DFT results

According to rev-vdW-DF2, WSeTe (P-6m2) (+0.5% biaxial strain in the (0001) plane) has a strain energy of 0.634 meV/atom and an average in-plane normal stress (+ tensile, − compressive) of 0.925 GPa.
At the PET-OMat-S (machine-learned potential) level, a nanosheet of HfVSe2Te2 (+2% uniaxial strain along a shortest lattice vector) shows a strain energy of 2.112 meV/atom and a uniaxial stress (tension positive) of 0.833 N/m.
According to PBE, GeSi3 (Fmm2) (+2% biaxial strain in the (100) plane, other dimensions held) has a strain energy of 9.576 meV/atom and an average in-plane normal stress (+ tensile, − compressive) of 3.294 GPa.
At the PBEsol level, alpha-Fe (+2.4% uniaxial strain along [001], other dimensions held) (remark: doubtful) shows a strain energy of 6.275 meV/atom and a uniaxial normal stress (compression negative) of 7.455 GPa.
According to PBEsol, Ge2SSe3 (C2) (+2.4% biaxial strain in the (001) plane, other dimensions held) has a strain energy of 4.335 meV/atom and an average in-plane normal stress (+ tensile, − compressive) of 1.138 GPa.
According to r2SCAN, a nanosheet of NbCoTe2 (+1% biaxial strain in its plane) has a strain energy of 2.245 meV/atom and a mean normal membrane stress (tension positive) of 1.164 N/m.
According to MACE-MPA-0 (machine-learned potential), TiTaN (Cmmm) (+3.6% shear strain between [100] and [001]) has a strain energy of 6.388 meV/atom and a σ_shear of 4.367 GPa.
According to PET-OMat-S (machine-learned potential), In7P6As (Imm2) (-0.5% uniaxial strain along [001]) has a strain energy of 0.104 meV/atom and a uniaxial normal stress (compression negative) of -0.254 GPa.